Simulation summary

Cu2ZnSiO2Se2 (Fmm2, orthorhombic), under an applied pressure of 8 GPa
functional: HSE06 hybrid DFT
remark: doubtful
computed minimum vertical band gap: 0.377 eV

V4Fe5Ge (P4/mmm, tetragonal)
functional: GGA-PBEsol
DOS within ~0.2 eV of E_F: 1.142 states/eV per atom
spin polarization near the Fermi level: 62.55 %
maximum atom-resolved spin moment: 0.969 μB

LiScPdGe (P-43m, cubic)
functional: SCAN
remark: doubtful: it includes the strain energy of another functional's geometry
energy per atom referenced to the F-43m atomic arrangement: 261.0 meV/atom

Mn4Rh4Ir3PtSi4 (P-43m, cubic)
functional: DFT-LDA
remark: doubtful: it includes the strain energy of another functional's geometry
formation enthalpy: -0.35 eV atom⁻¹